YPt2Zn3 (space group P6/mmm), neutral Zn vacancy, Zn-rich / r²SCAN / defect formation energy: 1.39 eV
Bi$_{7}$Ru$_{16}$NbO$_{48}$ (space group P-31m) / HSE / calculated band gap: 0.80 eV
Zr$_{2}$N (space group I4$_{1}$/amd) / r²SCAN / net moment: 0.00 μB per atom
Sr3Ga2O6 (space group R3c), (11-20) surface / r²SCAN / surface energy: 1.55 J/m²
Y$_{4}$MgS$_{2}$ (space group Cmcm) / r²SCAN / volume: 25.6 Å³ per atom
chalcopyrite CuAlSe$_{2}$ (space group I-42d) / an optimally tuned hybrid with spin-orbit coupling / calculated band gap: 2.58 eV [observed: band gap = 2.6 eV]
Zn2Al2S5 (space group P21) / r²SCAN / net moment: 0.00 μB per atom
SrCdO2 (space group Pnma) / r²SCAN / net moment: 0.00 μB per atom
BaSb$_{2}$S$_{4}$ (space group P2$_{1}$/c) / HSE / calculated least direct gap: 2.31 eV / calculated band gap with spin-orbit coupling: 2.14 eV
NaSr$_{2}$Si$_{3}$O$_{8}$(OH) (space group P-1) / r²SCAN / calculated band gap: 5.22 eV
LaAsTe (space group Pnma) / the study of doping limits (r2SCAN+rVV10, against HSE06's band edges) / n-type doping limit below the conduction-band bottom: -0.70 eV / p-type doping limit above the valence-band top: -0.46 eV
CoNi$_{2}$ (space group Immm) / r²SCAN / bulk modulus: 223 GPa
HfTiIr (space group Imma), (121) surface plane / r²SCAN / surface energy: 2.42 J/m²
CoNi3Si8 (space group Pm-3m) / r²SCAN / shear modulus: 86 GPa / Young's modulus: 221 GPa
Ba24Pt3Ti20SiO72 (space group P3m1) / r²SCAN / volume: 13.2 Å³ per atom
SrTa$_{2}$Ir$_{2}$ (space group I4/mmm), (001) surface plane / r²SCAN (remark: on (001), C next to Ir and Sr, H to Ir) / barrier to splitting adsorbed CH4 in r2SCAN: 1.25 eV / barrier to splitting gaseous CH4 in r2SCAN: 1.129 eV / transition-state energy for splitting CH4 in r2SCAN: 1.13 eV
LiTbO$_{2}$ (space group Pnma) / HSE (remark: 4f levels left out) / calculated least direct gap: 6.25 eV
MgTi$_{5}$O$_{10}$ (space group P2$_{1}$) / r2SCAN+U / bulk modulus: 177 GPa
Cd$_{8}$Zn$_{23}$MnTe$_{32}$ (space group P-42m) / r2SCAN+rVV10 / energy of formation: -0.52 eV per atom
Y$_{2}$Sc$_{4}$O$_{9}$ (space group P-3c1) / r²SCAN / volume: 12.6 Å³ per atom
SnZnAg2TeS3 (space group Cm, monoclinic), neutral Zn monovacancy, Zn-rich / r2SCAN+rVV10 / defect formation energy: 2.28 eV
Ti$_{3}$TaC$_{2}$N$_{2}$ (space group R-3m), (01-18) surface plane / RPBE / adsorption energy of O by RPBE: -0.281 eV
CaTeO$_{3}$ (space group P2$_{1}$) / r2SCAN+rVV10 / density: 4.33 g/cm³ / energy above competing phases: 20 meV/atom / cohesive energy: 4.81 eV/atom
MgAu$_{2}$In$_{2}$ (space group Pmmn) / r²SCAN / shear modulus: 28 GPa / Young's modulus: 74 GPa
CaAg$_{8}$Cd$_{3}$Si$_{4}$Te$_{8}$Se$_{8}$ (space group C2) / r2SCAN+rVV10 / net moment: 0.00 μB per atom
Li$_{2}$HgSiO$_{4}$ (space group Pmn2$_{1}$) / r²SCAN / shear modulus: 42 GPa / Young's modulus: 108 GPa
InAsTe$_{3}$ (space group R3m) / r²SCAN / energy of formation: -0.17 eV per atom
Sc$_{5}$Ir$_{19}$P$_{12}$ (space group P-62m) / r²SCAN / net moment: 0.00 μB per atom
monoclinic SnHgAg2Te3S (space group Cm) / r²SCAN / volume: 31.3 Å³ per atom
YCu$_{6}$Ga$_{6}$ (space group Immm) / r²SCAN / energy of formation: -0.30 eV per atom
Ca$_{3}$AlSb$_{3}$ (space group Pnma), (100) surface plane / the study of adsorption in HSE06 (starting from r2SCAN's structures) / adsorption energy of CO by HSE06: -0.36 eV
ThHOCl (space group R-3m), (0001) surface / DD-RSH-CAM, as a correction to r2SCAN+rVV10 / ionisation energy by DD-RSH-CAM: 9.06 eV / electron affinity by DD-RSH-CAM: 2.66 eV